First-principles data

1. SnZn4SSe4 (R3m, rhombohedral): DFT-r2SCAN (remark: without LO-TO splitting) top zone-centre optical mode 224 cm⁻¹
2. SnGaMn (I4mm, tetragonal): TASK (remark: not the ground state) D(E) averaged from about 0.2 eV below to about 0.2 eV above EF 0.616 states/eV per atom, ⟨vF⟩ 6.736 10⁵ m/s, spin polarisation of the electronic states near the Fermi level -41.58 %, largest local magnetic moment (spin contribution) 3.503 μB